Calculated properties

At the PBEsol at r2SCAN's lattice level, C on N's site next to Ti on Al's site in wurtzite AlN (P63mc) (charge 0, C3v symmetry) shows a C-Ti bond distance at the defect site of 1.899 Å.